Calculated properties

- clean cubic TaN(100) in a distorted geometry, C atom (in C3H9Si; bonded to 3 H and Si; one of 3 alike) of reacted SiMe3(OMe) (split into C3H9Si (on N) and CH3O (on Ta)), adsorbed at an areal density of 0.65/nm²: r²SCAN+rVV10 (remark: the thin slab distorts; the surface is metastable, as it has a lower form; other products may be lower) shortest bond length C-H 1.09 Å, longest bond length C-H 1.10 Å, bond length C-Si 1.87 Å, height above the adsorbate-free surface's top heavy atom 2.7 Å
- hexagonal La2O3 in P-3m1, vanadium (V, which isn't a vacancy) on La's site, net spin 3 μB at charge -1 and 4 μB at charge -2, in a metastable form at charge -1: HSE (remark: it has rearranged away from the named sites) transition level above valence band (-1/-2) 4.66 eV, transition level below conduction band (-1/-2) 0.58 eV